Simulation summary

| Crystal | Symmetry | Theory | Result |
|---|---|---|---|
| BeHg4Se5 | I-4 | r²SCAN | average volume per atom 26.4 Å3/atom |
| Y₂Pt₃Zn | R3̄m, rhombohedral | r2SCAN+SOC | theoretical E_gap 0.00 eV |